* InGaTe2S (space group Cm): r2SCAN+rVV10 formation energy -0.5 eV/atom